Computed values

At the PET-OMat-S (machine-learned potential) level, a neutral Cd-on-Zn antisite (site 1 of 5) in Cd2Zn5S6Se [R3m] (supercell size: 42 atoms, reference: pure elements) shows a formation energy E_f of 0.3 eV.

According to HSE, a neutral W-on-Ti antisite (site 2 of 4) in WTi8CrC10 [C2/m] (40-atom cell, from the pure elements) (remark: doubtful: it includes the strain energy of another functional's geometry) has a formation energy E_f of 1.5 eV.

At the r²SCAN level, the neutral Ge vacancy (site 3 of 6) in ordered Sn0.25Ge0.75 [C2/m] (tin-rich, 32 atoms/cell) shows a formation energy E_f of 2.6 eV.

According to MS0, a neutral Pt-on-Ir antisite in Y2IrPt3Al4 [P-4m2] (supercell size: 40 atoms, reference: pure elements) (remark: doubtful: it includes the strain energy of another functional's geometry) has a formation energy E_f of -0.6 eV.

According to r2SCAN+SOC, the neutral Zn vacancy (next to 4 Ag and 8 Zn) in Ag2Zn5Al [I4/mmm] (supercell size: 32 atoms, reference: pure elements) has a formation energy E_f of 0.2 eV.

At the r²SCAN level, neutral interstitial Si in Hf2CoNi2Si4 [P3m1] (supercell size: 36 atoms, reference: pure elements) shows a formation energy E_f of -0.8 eV.

At the r²SCAN level, a neutral Zn-on-Se antisite (site 3 of 3) in Y6ZnSe5 [C2/m] (36-atom cell, from the pure elements) shows a formation energy E_f of 3.6 eV.

At the r2SCAN+D3(BJ) level, a neutral Zn-on-Pd antisite (site 1 of 7) in Pd14ZnAs [Amm2] (supercell size: 32 atoms, reference: pure elements) shows a formation energy E_f of -1.4 eV.

At the r²SCAN level, neutral O in an interstitial position in BaCuGa3 [I4mm] (supercell size: 25 atoms, reference: pure elements) shows a formation energy E_f of -2.6 eV.

According to GGA-PBEsol, a neutral Se-on-S antisite in KBiSSe [R3m] (supercell size: 28 atoms, reference: pure elements) has a formation energy E_f of 0.1 eV.

According to HSE, a neutral Hf-on-Sc antisite in ScHfMo4 [F-43m] (supercell size: 24 atoms, reference: pure elements) (remark: doubtful: it includes the strain energy of another functional's geometry) has a formation energy E_f of -0.7 eV.

At the BEEF-vdW level, a neutral O interstitial in Ta2Nb [I4/mmm] (27-atom cell, Nb-rich) (remark: doubtful: it includes the strain energy of another functional's geometry) shows a formation energy E_f of -3.4 eV.